DFT results

Compound & Method & Remark & Result \\
\hline
Al(111) on top of Pa(110) & r²SCAN+rVV10 & - & work of separation W_sep 2.75 J/m²; closest atomic contact across the interface 2.87 angstrom; ΔΦ (Al relative to Pa) 0.460 eV \\
2D heterostructure MgAl2Se4/In2Se3-tet & HSE06 with r²SCAN's spin-orbit shift & - & computed band gap Eg of In2Se3-tet 1.50 eV; computed band gap Eg of MgAl2Se4 2.10 eV \\
Ta3AlC2(0001) on top of α-W(110) & r²SCAN+rVV10 & - & work of separation W_sep 5.80 J/m²; closest atomic contact across the interface 2.65 angstrom; ΔΦ (Ta3AlC2 relative to W) 0.0933 eV \\
In0.1875Al0.125Ga0.6875As/In0.1875Al0.125Ga0.6875As0.8125P0.1875, pseudomorphic on GaAs(001) & HSE06 + SOC & - & conduction band lineup (In0.1875Al0.125Ga0.6875As0.8125P0.1875 measured from In0.1875Al0.125Ga0.6875As) 0.0877 eV; valence band lineup (In0.1875Al0.125Ga0.6875As measured from In0.1875Al0.125Ga0.6875As0.8125P0.1875) 0.106 eV; computed band gap Eg of In0.1875Al0.125Ga0.6875As 1.23 eV; computed band gap Eg of In0.1875Al0.125Ga0.6875As0.8125P0.1875 1.42 eV \\
Cu(111) on KTbS2(10-14), fit 3 & r²SCAN+rVV10 with HSE06 band edges & this method failed a lab check: a barrier's change between two metals on one substrate; 4f levels left out & n-type SBH 0.808 eV; p-type SBH 2.33 eV \\
Li(100) on top of Sc3InN(110), fit 4 & r²SCAN+rVV10 & - & work of separation W_sep 1.72 J/m²; closest atomic contact across the interface 2.03 angstrom; ΔΦ (Li relative to Sc3InN) 0.0855 eV \\
Amm2 BaTiO3(100) on F-43m CuBr(100), fit 2 & r²SCAN+rVV10 with HSE06 band edges & - & valence band lineup (BaTiO3 measured from CuBr) -1.88 eV; conduction band lineup (BaTiO3 measured from CuBr) -0.550 eV \\
IrLa/amorphous SiO2 interface & r2SCAN & a learned potential made the glass & WF_eff 3.11 eV; workfunction of the detached gate metal 2.44 eV; unrelaxed work of adhesion 1.97 J/m² \\
Cs2PtC2(10-10) on top of GaAs(110) & r²SCAN+rVV10 & - & work of separation W_sep 0.280 J/m²; closest atomic contact across the interface 3.69 angstrom; interface dipole -2.02 eV \\
FeSn2(101) on top of Sn(110) & r²SCAN+rVV10 & - & work of separation W_sep 1.31 J/m²; closest atomic contact across the interface 2.70 angstrom; ΔΦ (FeSn2 relative to Sn) -0.281 eV \\
PtSi(101) on Ba2ZrS4(110) & r²SCAN+rVV10 with HSE06 band edges & this method failed a lab check: a barrier's change between two metals on one substrate & n-type SBH -0.337 eV; p-type SBH 1.70 eV \\
PtSi on BeTe(001) & r²SCAN with HSE06 band edges & this method failed a lab check: a barrier's change between two contacts on one III–V crystal; this method failed a lab check: a barrier's change between two nitrides or other such compounds on Si or Ge & n-type SBH 2.01 eV; p-type SBH 0.395 eV \\
P63/mmc V2GaC(0001) on P21/c La2Si2O7(001) & r²SCAN+rVV10 & this method failed a lab check: work of separation & work of separation W_sep 1.68 J/m² \\
hexagonal MoS2(0001) with an AlSb(111)B overlayer & r²SCAN+rVV10 with HSE06 band edges & - & valence band lineup (AlSb measured from MoS2) 1.10 eV; conduction band lineup (AlSb measured from MoS2) 1.21 eV \\
amorphous Si0.8Ta0.2O2.1 on 4H-SiC & r²SCAN with hybrid band edges & a learned potential made the glass; this method failed a lab check: barrier for electrons & conduction band offset (barrier for electrons) 1.92 eV \\
P63/mmc WSe2(0001) on P42/mnm GeO2(100) & r²SCAN+rVV10 with HSE06 band edges & - & valence band lineup (WSe2 measured from GeO2) 3.89 eV; conduction band lineup (WSe2 measured from GeO2) 1.55 eV \\